Calculated properties

1. YCu5Al7 (space group Imm2): r²SCAN ΔE$_{f}$ -0.4 eV atom⁻¹
2. rhombohedral As1 P1 (space group R3m, rhombohedral): r²SCAN ΔE$_{f}$ 0.1 eV atom⁻¹
3. AsI3 (space group R-3): HSE06+D3 ΔE$_{f}$ -0.2 eV atom⁻¹; vs expt.: formation enthalpy = -13.6 kcal/mol, or -0.147 eV/atom (298 K)
4. orthorhombic O1 Pb4 Se3 (space group Pmmn, orthorhombic): r²SCAN ΔE$_{f}$ -0.8 eV atom⁻¹